compound  symmetry  case  theory  remark  result
Nb2MoSe2Te4  P3m1  S substituting for Te (site 3 of 4), 1 in 16  HSE06 hybrid DFT  doubtful: it includes the strain energy of another functional's geometry  substitution energy -1.23 eV
JBW-type SiO2  -  neutral point defect V_Si (site 2 of 2), 36-atom cell, Si-rich growth conditions  DFT (PBEsol)  -  formation energy 16.35 eV
Au4Ti (100)  I4/m  9.7 Å thin film  HSE06 hybrid DFT  -  work function 5.02 eV
SnPb2STe2 (11-20)  P3m1  11.0 Å thin film  HISS  -  electron affinity 3.85 eV
In2AuNi2 (100)  P4/mbm  13.7 Å thin film  r2SCAN+rVV10  -  calculated band gap 0.00 eV
Zn6PdCo  P4/mmm  point defect Pt_Pd, 1 in every 4 substituted  r2SCAN+rVV10  -  density of states within about 0.4 eV of the Fermi level 0.340 states/eV per atom; spin polarisation near the Fermi level -20.50 %; net spin moment of the cell 5.786 μB; largest spin moment on one atom 1.502 μB
URbO3  Pm-3m  point defect Na_Rb, 1 in every 8 substituted  DFT (PBEsol)  -  net spin moment of the cell 8 μB; largest spin moment on one atom 0.846 μB
NiPd5 (101)  P4/mmm  7.9 Å thin film  r2SCAN meta-GGA  -  surface energy 1.80 J/m2
VTi2O6  C222  point defect Pd_V, 1 in every 4 substituted  HSE06 hybrid DFT  -  density of states within about 0.4 eV of the Fermi level 0.000 states/eV per atom; net spin moment of the cell 1 μB; largest spin moment on one atom 0.756 μB
Al3NiAu2Zr2Hf  Amm2  -  DFT (PBEsol)  -  density of states within about 0.4 eV of the Fermi level 0.477 states/eV per atom
HfIn2SiO7  Cm  -  DFT (PBEsol)  doubtful  hole mass (harmonic mean over directions) 2.679 m_e
Mn2SrF6 (010)  C2/m  6.1 Å thin film  HSE06 hybrid DFT  not the ground state  ionization energy 6.00 eV
Ru3Nb (100)  I4/mmm  5.8 Å thin film  SOGGA  -  density of states within about 0.2 eV of the Fermi level 1.411 states/eV per atom
GaZr3N (110)  Cmcm  12.9 Å thin film  r2SCAN meta-GGA  -  work function 3.31 eV
Al2CuNi3 (100)  Cmmm  6.9 Å thin film  HSE06 hybrid DFT  -  density of states within about 0.2 eV of the Fermi level 0.467 states/eV per atom
ScTiCo2  P4/mmm  (110) surface, 8.4 Å film  DFT-LDA  doubtful: it includes the strain energy of another functional's geometry  surface energy 1.96 J/m2